First-principles data

Crystal	Space group	Case	Theory	Remark	Result
alpha-Al2O3	R-3c	Be on Al's site, charge +1, spin 1, about C1 symmetry, nucleus: Al with 6 O at 1.84 to 2.02 Å, 1.98 Å from the atom with the most spin	PBEsol on HSE06 geometries	-	quadrupole coupling eQVzz/h of ²⁷Al 4.08 MHz; net spin on the atom (in its Voronoi cell) -0.008 electrons
the aqueous cleavage of the Si-O bond of Si(OSiH3)(OH)2-OH (a cluster model of SiO2) by two HF	-	3 further explicit waters, etchant at 1 mol/L, its parts already together, an alternative to the lowest path found, associative path	LC-ωPBE-D3(BJ)/SMD//B3LYP-D4	this method missed its lab check	Gibbs energy barrier at 25 °C (largest rise from the reactants or any minimum reached first) 66.6 kJ/mol
the reaction AlH2(acac)* → AlH2* + acac* on Al/Cu-terminated θ-CuAl2(101)	-	acac: acetylacetonate	RPBE//rev-vdW-DF2	DFT didn't follow the whole path	activation barrier from the adsorbed reactant 0.68 eV; energy of the transition state relative to the gas-phase reactant 0.76 eV
rutile SnO2	P4_2/mnm	defect pair of aluminum incorporated on the tin sublattice and aluminum incorporated on the tin sublattice, charge 0, spin 1, about C1 symmetry, nucleus: Sn with 6 O at 2.05 to 2.21 Å, 2.21 Å from the atom with the most spin	DFT-HSE06	the isotropic part lacks core polarization	isotropic ¹¹⁹Sn hyperfine coupling a 77.4 MHz; axial ¹¹⁹Sn hyperfine coupling b (A∥ = a + 2b) 3.88 MHz